DFT results

DD-RSH-CAM gives Sb at the Se position in cristobalite-like GeSe2 in I-42d, no. 122 (remark: this method missed its lab check) an ε(+/0) − Ev of 1.00 eV, an Ec − ε(+/0) of 1.87 eV, an ε(0/-) − Ev of 1.89 eV and an Ec − ε(0/-) of 0.98 eV. DD-RSH-CAM gives P on Si's site in zinc-blende GeSi in F-43m (remark: a less sure level; this method missed its lab check) an ε(+/0) − Ev of 1.00 eV and an Ec − ε(+/0) of 0.00 eV. DD-r²SCAN gives Ag at the Ga position in monoclinic Ga2O3 (minimum-energy configuration at every charge state) (remark: not checked against measurements) an ε(+/0) − Ev of 1.52 eV, a shift per unit pressure of the (+1/0) defect level measured from the valence band edge, ET − EV of 14 meV/GPa and a d(EC − ET)/dp, +1/0 level of 31 meV/GPa. DD-RSH-CAM predicts that Ta at the Al position in cubic AlAs (remark: spin-orbit coupling matters here, and is left out; less sure for a partly filled d or f shell) has an ε(2+/+) − Ev of 0.47 eV, an Ec − ε(2+/+) of 1.76 eV, an ε(+/0) − Ev of 1.03 eV and an Ec − ε(+/0) of 1.20 eV. r2SCAN predicts that a gallium–arsenic divacancy in zinc-blende GaAs in F-43m, no. 216 (minimum-energy configuration at every charge state) (remark: one charge would lose its carrier to a band) has an ε(+/0) − Ev of -0.03 eV, a shift per unit pressure of the (+1/0) defect level measured from the valence band edge, ET − EV of -15 meV/GPa and a d(EC − ET)/dp, +1/0 level of 126 meV/GPa. r²SCAN with HSE06 band edges predicts that interstitial Mn in orthorhombic ZrO2 in Pca2_1, no. 29 (remark: a lower state may be missing; less sure for a partly filled d or f shell; a charge may not be stable; the host's gap may be too narrow) has an ε(+/0) − Ev of 4.07 eV, an Ec − ε(+/0) of 1.43 eV, an ε(0/-) − Ev of 4.21 eV, an Ec − ε(0/-) of 1.29 eV, an ε(-/2-) − Ev of 4.99 eV and an Ec − ε(-/2-) of 0.50 eV. r²SCAN with HSE06 band edges gives Zn on Be's site in wurtzite BeO in P63mc (remark: the host's gap may be too narrow) an ε(0/2-) − Ev of 8.66 eV and an Ec − ε(0/2-) of 0.91 eV. HSE06 predicts that interstitial Ru in monoclinic ScAl7N8 in Cm, no. 8 (chemically ordered alloy) (remark: a lower state may be missing; less sure for a partly filled d or f shell; a charge may not be stable; the host's gap may be too narrow; this method missed its lab check) has an ε(+/0) − Ev of 3.58 eV and an Ec − ε(+/0) of 1.80 eV. HSE06 + a hydrogenic model with r²SCAN's band mass predicts that Sn on In's site in ZnInGaO4 in R3m (remark: the host's gap may be too narrow; this method missed its lab check) has an ε(+/0) − Ev of 3.01 eV and an Ec − ε(+/0) of 0.03 eV. dielectric-dependent range-separated hybrid r²SCAN gives substitutional N on the Te site in freestanding 2H-WTe2 monolayer (remark: a charge is only barely stable; such values missed their lab check) an ε(+/0) − Ev of 0.08 eV, an Ec − ε(+/0) of 1.82 eV and an ε(+1/0) vs. vacuum of -5.12 eV. HSE06 + a hydrogenic model with r²SCAN's band mass predicts that Nb at the Si position in β-SiC (remark: less sure for a partly filled d or f shell) has an ε(+/0) − Ev of 2.19 eV and an Ec − ε(+/0) of 0.04 eV. r²SCAN with HSE06 band edges gives interstitial Mo in cubic Dy2O3 (remark: a lower state may be missing; less sure for a partly filled d or f shell; the host's gap may be too narrow) an ε(2+/+) − Ev of 3.16 eV, an Ec − ε(2+/+) of 2.30 eV, an ε(+/0) − Ev of 4.19 eV and an Ec − ε(+/0) of 1.27 eV. r²SCAN+rVV10 gives vanadium on W's site in free-standing monolayer WSe2 (2H) under 2% biaxial compression (remark: such values missed their lab check) an ε(0/-) − Ev of 0.50 eV, an Ec − ε(0/-) of 1.26 eV and an ε(0/-1) vs. vacuum of -4.76 eV. rev-vdW-DF2 predicts that a freestanding 2H-phase WS2 monolayer with one S atom replaced by Cl under 2% in-plane biaxial compression (remark: such values missed their lab check) has an ε(+/0) − Ev of 1.19 eV, an Ec − ε(+/0) of 0.69 eV, an ε(+1/0) vs. vacuum of -4.66 eV, an ε(0/-) − Ev of 1.79 eV, an Ec − ε(0/-) of 0.09 eV and an ε(0/-1) vs. vacuum of -4.06 eV. DD-RSH-CAM predicts that Sr at the Si position in alpha-Si3N4 (6c site, 4-fold coordinated by nitrogen, average site–N distance 1.74 Å) (remark: a charge may not be stable; the carriers may be the host's own) has an ε(4+/3+) − Ev of 0.20 eV and an Ec − ε(4+/3+) of 7.05 eV. dielectric-dependent range-separated hybrid r²SCAN predicts that an adatom of H on free-standing monolayer GeSe (puckered) (remark: such values missed their lab check) has an ε(+/-) − Ev of 1.34 eV, an Ec − ε(+/-) of 1.31 eV and an ε(+1/-1) vs. vacuum of -4.17 eV. DD-RSH-CAM gives Sb at the Si position in quartz (SiO2) in P3_221, no. 154 (remark: a charge may not be stable; the host's gap may be too wide; this method missed its lab check) an ε(+/0) − Ev of 5.85 eV, an Ec − ε(+/0) of 5.07 eV, an ε(0/-) − Ev of 6.00 eV and an Ec − ε(0/-) of 4.92 eV. dielectric-dependent range-separated hybrid r²SCAN gives Pt interstitial inside the layer of free-standing monolayer 1T-PtS2 (remark: the same atoms are lower as another defect; such values missed their lab check) an ε(+/0) − Ev of 0.96 eV, an Ec − ε(+/0) of 2.20 eV, an ε(+1/0) vs. vacuum of -6.31 eV, an ε(0/-) − Ev of 2.29 eV, an Ec − ε(0/-) of 0.87 eV and an ε(0/-1) vs. vacuum of -4.97 eV. HSE06 predicts that Ag on In's site in bixbyite In2O3 in Ia-3 (on the 24d site with 6 O neighbours at a mean 2.19 Å) (remark: less sure for a partly filled d or f shell; a charge may not be stable; the carriers may be the host's own; the host's gap may be too narrow) has an ε(2+/+) − Ev of 0.13 eV and an Ec − ε(2+/+) of 2.47 eV. HSE06 predicts that P_Se point defect in suspended monolayer 1T-HfSe2 (remark: such values missed their lab check) has an ε(2+/+) − Ev of -0.41 eV, an Ec − ε(2+/+) of 1.77 eV, an ε(+2/+1) vs. vacuum of -6.54 eV, an ε(+/-) − Ev of 0.24 eV, an Ec − ε(+/-) of 1.12 eV and an ε(+1/-1) vs. vacuum of -5.90 eV. G0W0@r²SCAN + r²SCAN relaxation energies predicts that Nb at the Si position in sinoite (Si2ON2) (remark: less sure for a partly filled d or f shell; the host's gap may be too narrow; not converged with the cell's size; not checked against measurements) has an ε(+/0) − Ev of 3.69 eV. dielectric-dependent range-separated hybrid r²SCAN predicts that Zr on N's site in free-standing monolayer ZrNCl (β) (remark: depends on the cell's size; the same atoms are lower as another defect; such values missed their lab check) has an ε(0/-) − Ev of 3.90 eV, an Ec − ε(0/-) of -0.02 eV and an ε(0/-1) vs. vacuum of -4.07 eV. r²SCAN with HSE06 band edges gives interstitial Si in orthorhombic HfO2 in Pca2_1, no. 29 (remark: a lower state may be missing; the host's gap may be too narrow) an ε(2+/0) − Ev of 4.48 eV, an Ec − ε(2+/0) of 1.61 eV, an ε(0/2-) − Ev of 4.83 eV, an Ec − ε(0/2-) of 1.26 eV, an ε(2-/4-) − Ev of 5.04 eV and an Ec − ε(2-/4-) of 1.04 eV. HSE06 predicts that interstitial F paired with substitutional C in diamond cubic Si in Fd-3m, no. 227 (minimum-energy configuration at every charge state) has an ε(+/-) − Ev of 0.86 eV, a shift per unit pressure of the (+1/-1) defect level measured from the valence band edge, ET − EV of -19 meV/GPa and a d(EC − ET)/dp, +1/-1 level of 2 meV/GPa.